tetragonal Ga<sub>8</sub>P<sub>7</sub>Sb in I-42m by r2SCAN → electron effective mass m* 0.35 m_e
monoclinic AuAsO<sub>4</sub> in C2/c by r²SCANh → theoretical band gap 3.30 eV
triclinic GaAlBAs<sub>2</sub>P in P1, P1 order with 50% unlike pairs by PBEsol (remark: doubtful: it relaxed to a cell whose proportions differ from the given one's by over 8%) → ΔE relative to the C2 configuration -0.385 meV per atom
monoclinic Ba<sub>2</sub>Ir<sub>3</sub>O<sub>8</sub> in C2/m by v2-sregTM → theoretical band gap 0.00 eV
10H-SiC in P3m1 by B3LYP → theoretical band gap 3.66 eV; vs experimental value: SiC (4H, P63mc): band gap = 3.2 eV (300 K)
tetragonal Pd<sub>10</sub>InHgSe<sub>2</sub> in I4/mmm by r2SCAN (remark: doubtful) → longest Pd bond length in the first coordination shell 3.081 angstrom
monoclinic CuCo<sub>5</sub> in C2/m by PBEsol → density of states within about 0.2 eV of the Fermi energy 0.990 states/eV per atom, spin polarisation near the Fermi level -68.28 %, maximum atom-resolved spin moment 1.581 μ_B
TaVAl6 in Cmmm by PET-OMAD-S (machine-learned potential) → atomic volume 15.0 Å^3/atom
trigonal MgZn<sub>5</sub>S<sub>3</sub>Te<sub>3</sub> in P3m1 by r2SCAN → E<sub>form</sub> -0.75 eV/atom
dry ice (CO<sub>2</sub>) by r²SCAN+D3(BJ) → structural energy difference relative to the P42/mnm form -8.81 meV per atom
hexagonal GeSe in P6<sub>3</sub>/mmc, -1.2% biaxial strain in the (10-10) plane by r2SCAN → density of states within about 0.2 eV of the Fermi energy 0.143 states/eV per atom, strain energy per atom 2.249 meV per atom, avg. in-plane stress (+ = tension) -1.354 GPa
orthorhombic Co<sub>6</sub>CuNi<sub>5</sub> in Immm by r2SCAN → atomic volume 10.7 Å^3/atom